According to HSE06 on r2SCAN geometries (VASP), Be substituting for Ga at the (110) antiphase boundary in Ga1 P1 [No. 216] (translated along the interface relative to the ideal geometry, total charge -1) (remark: not checked against measurements) has a ΔE_seg (site adjacent to the fault plane, nearest position, negative = segregation favored) of 0.298 eV and an E_seg at the most stable site near the fault, negative for binding of -0.007 eV.
At the HSE06 on r2SCAN geometries level, Tl_Si at the (111) CTB in C1 Si1 [No. 216] (rotation twin, q = -1) (remark: not checked against measurements) shows a dopant segregation energy at the site closest to the fault plane, taken from the side of the polar fault with the lower dopant energy, negative values meaning segregation is favored of -0.019 eV.
According to r2SCAN+rVV10 on rescaled rev-vdW-DF2 geometries, As substituting for one Co atom at a depth of 0.1 Å in Co/Si-terminated CoSi(100) (remark: the same calculation in rev-vdW-DF2 missed its lab check on pure metals; the slab may have a lower magnetic state; metastable, as the impurity lies lower away from the site) has a segregation energy relative to the equivalent site 4.3 Å below the surface (negative if this site is favored) of -4.52 eV.
According to PBEsol on r2SCAN geometries, P solute atom at an Ti lattice site near the I2 SF on (0001) of Ti [No. 194] (remark: not checked against measurements) has a ΔE_seg (site adjacent to the fault plane, nearest position, negative = segregation favored) of -0.385 eV.
At the RPBE on r2SCAN geometries level, Ga on W's site at the stacking fault on (110) in WSi2 [I4/mmm] (with a shift of 1/4[1-11]) (remark: not checked against measurements) shows a ΔE_seg (site adjacent to the fault plane, nearest position, negative = segregation favored) of -0.048 eV and an E_seg at the most stable site near the fault, negative for binding of -0.298 eV.
At the DFT (r2SCAN) level, W-site In at the energy barrier top for 1/2[1-11] shear on (110) in W [No. 229] (remark: not checked against measurements) shows a ΔE_seg (site adjacent to the fault plane, nearest position, negative = segregation favored) of -0.904 eV and a change in fault energy per 1% of sites, estimated for a dilute random solid solution of -37.6 mJ/m².
According to RPBE on r2SCAN geometries, Ga substituting for Ru at the (112) antiphase boundary in Al1 Ru1 [No. 221] (R = 1/2[11-1], after in-plane sliding away from the ideal structure) (remark: not checked against measurements) has a ΔE_seg (site adjacent to the fault plane, nearest position, negative = segregation favored) of -0.544 eV.
According to RPBE on r2SCAN geometries, As_Ru at the (10-11) CTB in Ru [No. 194] (remark: not checked against measurements) has an E_seg at the tighter in-plane site of the fault, negative for binding of -0.757 eV.
At the PBEsol on r2SCAN geometries level, Te on Zr's site at the I2 stacking fault on (0001) in Zr [P63/mmc] (remark: not checked against measurements) shows a ΔE_seg (site adjacent to the fault plane, nearest position, negative = segregation favored) of -0.408 eV.
At the BEEF-vdW on rescaled rev-vdW-DF2 geometries level, B in place of one Ti atom 4.2 Å below the Si-terminated C49-TiSi2(021) surface (axes a < c < b, B relaxes off the site) (remark: the same calculation in rev-vdW-DF2 missed its lab check on pure metals; the real surface would probably be partly covered by its own adatoms; metastable, as a structure with a displaced host atom lies lower; reference state: a host atom moved far off its site) shows a segregation energy relative to the equivalent site 4.5 Å below the surface (negative if this site is favored) of 0.24 eV.
According to r2SCAN (VASP), N_Si at the (111) CTB in Si [No. 227] (net charge +1 e) (remark: not checked against measurements) has a ΔE_seg (site adjacent to the fault plane, nearest position, negative = segregation favored) of 0.018 eV and an E_seg at the most stable site near the fault, negative for binding of -0.001 eV.
At the BEEF-vdW on rescaled rev-vdW-DF2 geometries level, one Ge atom filling a single Ni vacancy 1.4 Å beneath the Al-terminated (100) facet of NiAl (remark: the same calculation in rev-vdW-DF2 missed its lab check on pure metals; metastable, as the impurity lies over 1 eV lower away from the site; reference state: run without spin, though it may be magnetic) shows a segregation energy relative to the equivalent site 4.3 Å below the surface (negative if this site is favored) of -0.30 eV.
At the RPBE on r2SCAN geometries level, Mo-site As at the energy barrier top for 1/2[11-1] shear on (112) in Mo [No. 229] (remark: not checked against measurements) shows a ΔE_seg (site adjacent to the fault plane, nearest position, negative = segregation favored) of -1.047 eV.
According to DFT (r2SCAN), S_Cu at the (111) CTB in Cu [No. 225] (remark: not checked against measurements) has a ΔE_seg (site adjacent to the fault plane, nearest position, negative = segregation favored) of -0.073 eV.
According to DFT (r2SCAN), Sb on Ga's site at the prismatic stacking fault on (11-20) in GaN [P63mc] (with a shift of 1/2[1-101], charge 0) (remark: not checked against measurements) has a ΔE_seg (site adjacent to the fault plane, nearest position, negative = segregation favored) of -1.602 eV.
According to PBEsol on r2SCAN geometries, Si substituting for Al at the (110) antiphase boundary in Al1 As1 [No. 216] (translated along the interface relative to the ideal geometry, total charge +1) (remark: not checked against measurements; the reference site may not be converged) has a ΔE_seg (site adjacent to the fault plane, nearest position, negative = segregation favored) of -0.616 eV.